| Compound | System | Functional | Remark | Solution energy (taking up wurtzite BeO and giving off monoclinic HfO2) [eV per Be] | Doping-induced change in vacuum-level offset (absolute value) [eV] |
|---|---|---|---|---|---|
| free-standing (-111) slab of monoclinic (P21/c) HfO$_2$ with 6 cation layers | bare, doped with 1 Be for Hf and 1 O vacancy per 44 Å² cell, dopants in the middle layers | PBEsol on r²SCAN+rVV10 geometries | not checked against measurements | 3.066 | 0.35 |